Simulation summary

| crystal | space group | system | method | calculated lowest direct band-gap energy E_dir [eV] |
|---|---|---|---|---|
| rhombohedral ordered In0.5Ga0.5S0.75Se0.25 | #160 | +2% biaxial strain in the (0001) plane | r²SCAN0 | 2.162 |